1. TiSi2 (P3212, no. 153), Pb_{Ti} center, substitution level 1/9: PBEsol DOS within ~0.4 eV of E_F 0.403 states/eV per atom
2. A15 SnTa3: optPBE-vdW DOS within ~0.4 eV of E_F 1.020 states/eV per atom
3. Pd3In (Pm-3m), Lu substituting for In, 1 in 8: r2SCAN+SOC DOS within ~0.4 eV of E_F 0.678 states/eV per atom
4. Sn3InLa12 (P4/mmm, no. 123), O_{i}[0] center, 32-atom simulation cell: r2SCAN+D3(BJ) DOS within ~0.4 eV of E_F 1.115 states/eV per atom
5. FeN2 (Pnnm): LDA DOS within ~0.4 eV of E_F 0.921 states/eV per atom, largest local magnetic moment (spin contribution) 0.000 μ_B
6. AuPt5Mg6 (P2/m, no. 10), N_{i}[0] center, 24-atom simulation cell: r2SCAN+rVV10 DOS within ~0.4 eV of E_F 0.225 states/eV per atom
7. Fe3Al (Fm-3m), Pt substituting for Fe (next to 4 Al and 4 Fe), 8.33% Pt: PBEsol DOS within ~0.4 eV of E_F 0.843 states/eV per atom, spin polarization near the Fermi level -23.97 %, net spin magnetic moment per cell 21.88 μ_B, largest local magnetic moment (spin contribution) 2.412 μ_B
8. Au5YMg4 (P4/mmm, no. 123), Ga_{Au} center (site 1 of 3), substitution level 1/20: AM05 DOS within ~0.4 eV of E_F 0.389 states/eV per atom
9. Y4In2O (I4/mmm): PBEsol DOS within ~0.4 eV of E_F 0.596 states/eV per atom
10. Zn8Au3AgZr4 (Imm2, no. 44): r²SCAN DOS within ~0.4 eV of E_F 0.445 states/eV per atom, excess enthalpy over a mechanical mixture of Cmcm ZrAuZn2 and Cmcm ZrAgZn2 1.408 meV per atom
11. W2MoSiC4 (P3m1), Ge substituting for C (next to 3 Mo and 1 W), 1 in 16: v2-sregTM DOS within ~0.4 eV of E_F 0.454 states/eV per atom
12. CoSi4 (P3121, no. 152), Ni_{Co} center, substitution level 1/6: r2SCAN+rVV10 DOS within ~0.4 eV of E_F 0.217 states/eV per atom
13. Mo7V5 (C2/m, no. 12): PBEsol DOS within ~0.4 eV of E_F 0.682 states/eV per atom, Voigt–Reuss–Hill shear modulus 95.84 GPa, Young's modulus (Voigt–Reuss–Hill average) 254.7 GPa, Poisson's ratio (Voigt–Reuss–Hill average) 0.329, longitudinal sound velocity v_l (polycrystalline) 6.469 km s⁻¹, shear sound speed (polycrystalline) 3.266 km s⁻¹
14. Sr2AuZn3 (Fmmm), neutral Sr vacancy (next to 4 Au and 8 Zn), 36-atom cell: r²SCAN DOS within ~0.4 eV of E_F 0.590 states/eV per atom
15. Co3V (Pm-3m, no. 221), Pd_{Co} center, substitution level 1/24: vdW-DF-cx DOS within ~0.4 eV of E_F 1.010 states/eV per atom
16. Fe3Mn3Ge2 (P-6m2, no. 187): PBEsol DOS within ~0.4 eV of E_F 0.990 states/eV per atom, spin polarization near the Fermi level 5.34 %, largest local magnetic moment (spin contribution) 1.657 μ_B